DFT results

* O vacancy in the near-interface region of amorphous HfO2 on a single WSe2 layer, interface 2, depth 3.5 Å into a-HfO2, 4 hafnium neighbors: HSE06+D3(BJ) (remark: one site in one model) net spin magnetic moment in charge state +2 0.00 μB, minimum Hf–Hf distance across the vacancy (q = +2) 3.33 angstrom
* neutral Mn atom interacting with a neutral Hg atom in vacuum, zero of energy at infinitely separated atoms, lowest electronic state obtained: scalar-relativistic LDA (remark: not checked against measurements) potential energy of interaction with the atoms 0.7 Å apart 756.8 eV, potential energy of interaction with the atoms 0.8 Å apart 439.6 eV, potential energy of interaction with the atoms 0.9 Å apart 267.0 eV, potential energy of interaction with the atoms 1 Å apart 168.1 eV, potential energy of interaction with the atoms 1.1 Å apart 108.8 eV, potential energy of interaction with the atoms 1.2 Å apart 72.02 eV
* gas-phase dissociative ionization e⁻ + Si(CH2Ph)Cl3 → Si(CH2Ph)Cl2 + Cl⁺ + 2 e⁻: B2GP-PLYP-D3(BJ)//ωB97X-D3(BJ) (remark: not checked against measurements) thermochemical threshold E_th(0 K) 17.60 eV
* activated complex in the gas-phase protolytic reaction between BBr3 and HI that yields BBr2I and HBr, singlet-state reaction: ωB97X-D3(BJ) bond-breaking B···Br distance 2.13 angstrom, bond order (Mayer) of the B–Br bond undergoing cleavage 0.87, bond-breaking H···I distance 1.87 angstrom, bond order (Mayer) of the H–I bond undergoing cleavage 0.52, interatomic distance R(B-I) of the incipient bond 2.34 angstrom, MBO of the forming B–I bond 0.85
* monoclinic HfO4Zr (space group Pc), H hopping between interstitial positions, an ordered alloy, path: the lowest for long-range travel along one line, charge -1: GGA-PBEsol (remark: a rival form or path lies close; not checked against measurements) lowest eigenvalue of the saddle-point elastic dipole tensor relative to the orientation-averaged ground state (positive for lattice expansion) -13.2 eV, middle eigenvalue of ΔP = P_saddle − ⟨P_ground state⟩, with ⟨ ⟩ the average over orientations (positive for lattice expansion) -1.8 eV, largest principal value of the saddle-point elastic dipole tensor relative to the orientationally averaged ground-state dipole tensor (positive for lattice expansion) 6.5 eV
* oxygen interstitial defect in a-In-Ga-O, In/Ga = 2/1, site forming a peroxide in charge state 0, one O bonded to Ga (1.88 Å) and In (2.39 Å), the other to Ga (1.90 Å) and In (2.23 Å): DD-PBE0 (remark: a learned potential made the glass; not checked against measurements, and a related check on crystals missed; a single hole may be bound too weakly; one site in one model; a lower form of another sort isn't counted) (-/0) charge transition level below the CBM 0.48 eV, (2-/-) charge transition level below the CBM 1.71 eV, (-/0) charge transition level above the VBM 2.43 eV, (2-/-) charge transition level above the VBM 1.20 eV
* alpha-quartz O2Si, substitutional Zr on the Si site (ZrSi), total magnetic moment 0 μB for q = 0 and 1 μB for q = -1: HSE (remark: the same atoms are lower as another defect; such energies were too low in their lab check) vertical absorption energy for exciting an electron from the defect at charge -1 to the conduction band 1.94 eV, classical (Franck-Condon) emission energy for radiative hole capture at charge -1 5.88 eV
* amorphous InGaZnO4 with a low mass density of 5.24 g cm⁻³, Zn atom (bonded to 4 O; 3.96 Å from the defect) at an O vacancy holding one H (charge -1; as H on metal; the missing O was bonded to 1 Ga and 2 Zn; nearest metals Zn at 1.6 Å, Ga at 1.7 Å, Zn at 2.1 Å, Zn at 2.8 Å and Zn at 3.7 Å): LAK on r²SCAN geometries (remark: such values missed their lab check; a learned potential made the glass; it may ionize in a larger cell; metals trap two of the electrons, and in HSE06 such forms are almost never as stable as charge +1) C_Q (e²qQ/h) of ⁶⁷Zn 22.1 MHz
* substitutional Si on the Ta site in amorphous Ta50C25N25, mean value over the sites sampled: r²SCAN (remark: not checked against measurements; a learned potential made the glass; some hops don't start from their lowest state; some hops differ from the host atom's; sites were chosen for an easy hop of the host's atom) solute–vacancy binding energy for an adjacent Ta vacancy (positive = attraction) 0.36 eV, vacancy-mechanism activation energy referenced to Ta self-diffusion, ΔE_m − E_b with E_b positive for attraction -1.52 eV
* Si–H bond cleavage in the silicon cluster model Si(SiH3)F2-H by OH⁻ in aqueous solution, microsolvated by 3 extra waters, 1 mol/L etchant, associative route: ωB97M-V/C-PCM//B3LYP-D4 (remark: this method missed its lab check) G_rel of the reactant complex (RC) at 25 °C, with the infinitely separated reactants set to zero 36.9 kJ/mol, free energy ΔG of the reaction intermediate referenced to infinitely separated reactants (adduct, 25 °C) -60.6 kJ/mol, free energy of the second transition state (Si–H bond breaking with 3 hydrogen transfers) with respect to the isolated reactants at 25 °C 13.6 kJ/mol, Gibbs free energy of the product complex relative to the separated reactants at 25 °C -155.9 kJ/mol
* LaF3(0001), reaction La(OCH3)* + 2 F* → La vacancy + LaF2(OCH3)(g) at a top La atom (originally bonded to 9 F), 1.33 nm² cell: HSE06-D3(BJ)//r²SCAN+rVV10 (remark: not checked against measurements) energy change on desorption of the etch product 5.98 eV
* reaction AlH2(Me-amd)* → AlH(Me-amd)* + H* on Al-terminated RuAl(100), Me-amd: N,N'-dimethylacetamidinate: optB88-vdW//rev-vdW-DF2 (remark: the same calculation in rev-vdW-DF2 missed its lab check) activation energy from the adsorbed reactant 1.12 eV, E_a,app (from the gas-phase reactant) -1.37 eV
* Si0.5Ge0.5(100)(2×1) with one Cl per dimer atom, etch step (*Si)GeCl3 + *Si-Cl → *Si-*Si + GeCl4(g), where the two that stay were already bonded before the step (GeCl4 leaving, with a neighbour's Cl; once the site has reacted with 2 Cl2), site with one Ge atom initially bonded to three Cl (2.17, 2.17, 2.17 Å) and one Si (2.52 Å), 1.22 nm² surface cell: rev-vdW-DF2//r²SCAN+rVV10 (remark: r2SCAN+rVV10 missed its lab check on desorption; includes the strain of a crowded layer; one random arrangement of the alloy) ΔE_rxn (to separated products) 0.21 eV, desorption energy (E_des) of the gas-phase product 0.34 eV
* wurtzite OZn (space group P63mc), complex of an O vacancy and substitutional Na on the Zn site (VO–NaZn), in the q = -1 charge state: r²SCAN (remark: such values missed their lab check) initial-state O 1s core-level binding energy shift relative to the pristine crystal, averaged over 2 atoms at 2.7 Å from the defect center (lower value of 2 inequivalent site types at that distance) -1.21 eV, O 1s BE shift vs. defect-free bulk in the initial-state approximation (single atom 2.7 Å from the defect centre, higher-valued of 2 environments at this distance) -1.11 eV, initial-state O 1s core-level binding energy shift relative to the pristine crystal for an atom 2.9 Å from the defect center -0.33 eV, initial-state O 1s BE shift vs. the perfect crystal (avg. of 4 atoms, 3.3 Å from defect center) -0.34 eV, initial-state O 1s BE shift vs. the perfect crystal (avg. of 2 atoms, 3.8 Å from defect center) -0.35 eV
* ionizing collision of an electron with a free N2O molecule producing N2 + O⁺ + 2e, parent molecule: nitrous oxide: B2GP-PLYP-D3(BJ)//ωB97X-D3(BJ) (remark: this method's mean absolute error is over its lab check's limit) thermochemical threshold E_th(0 K) 15.35 eV
* wurtzite GaN (space group P63mc), N vacancy (VN), total magnetic moment 1 μB for q = +2 and 0 μB for q = +1: HSE (remark: one charge is never the lowest (negative U); such energies were too low in their lab check) E_em for electron capture at q = +2 (vertical, if radiative) 1.88 eV, E_opt (vertical), hole photoionization to the valence band from charge +2 1.33 eV